Simulation summary

Crystal	Symmetry	Case	experiment	Method	Remark	Result
orthorhombic Ba2InTe5Y(0 2 1)	#36	-	-	r2SCAN+rVV10	perhaps lowered by a distortion	surface energy γ 0.5 J/m^2
tetragonal La2Sb4Zn	#115	-	-	r2SCAN+rVV10	-	atomic volume 28 Å^3/atom
CaTa2O6	Pm-3	-	-	HSE06 with spin-orbit coupling where it matters, over all directions	-	average electron effective mass 0.57 m_0
monoclinic C2Hf3O(3 1 0)	#12	-	-	r2SCAN meta-GGA	-	surface energy γ 1.8 J/m^2
trigonal N4Sc2Zr3	#164	point defect F_i	-	r2SCAN meta-GGA	with one N atom pushed out of its site, with the framework broken	binding energy of a single interstitial F atom 4.66 eV
cubic CdPo	#216	-	-	r2SCAN meta-GGA	-	incompressibility 35 GPa
Hf3Al4C6	R-3m	-	-	r2SCAN meta-GGA	-	G 151 GPa; Young's modulus 363 GPa
CaTi2O4-type Cr2MgO4	-	-	Cr2MgO4 (picrochromite, spinel, Fd-3m): density 4.415 g/cm³ (299 K, X-ray diffraction)	r2SCAN+U	-	density ρ 4.87 g/cm^3; decomposition energy (negative if stable) 97 meV/atom
rhombohedral N8U3Zr5	#166	neutral point defect V_N	-	r2SCAN meta-GGA	-	vacancy-induced change in total magnetic moment 1.25 μ_B
tetragonal Bi3BrSe2	#139	no spin	-	r2SCAN+rVV10	-	E_form 0.0 eV per atom
scheelite-type BaMoO4	#88	-	-	r2SCAN meta-GGA	-	Wulff shape elongation 1; particle flatness (Wulff model) 1.18; fraction of the Wulff shape covered by the predominant {hkl} family 46 %; Wulff-shape surface energy Σγ_hkl A_hkl/ΣA_hkl 0.503 J/m^2; E_f of a 5 nm nanoparticle -2.693 eV per atom; ECS sphericity 0.93
cubic ordered Mg0.25Cd0.75S	#215	-	-	r2SCAN meta-GGA	-	electron density-of-states effective mass 0.20 m_0; hole DOS mass 3.19 m_0; minimum CB to CB+1 separation ΔE_min around the CBM 1.86 eV; lightest principal electron mass 0.21 m_0; m*e along the heaviest axis 0.21 m_0; energy of the lowest opposite-spin conduction state above the conduction band minimum 0.00 eV
hexagonal Bi2In2Sr	#194	-	-	r2SCAN meta-GGA	-	E_form -0.5 eV per atom
orthorhombic K4Se8Sn3	#68	-	-	HSE06 hybrid DFT	-	calculated Eg^dir 2.42 eV; calculated E_gap with SO coupling 2.36 eV
orthorhombic Ca2O7Ta2	#74	-	-	HSE06 hybrid DFT	-	calculated Eg^dir 5.11 eV; density ρ 6.45 g/cm^3; decomposition energy (negative if stable) 16 meV/atom
Co2GaGe	Fm-3m	-	-	r2SCAN meta-GGA	-	G 57 GPa; Young's modulus 154 GPa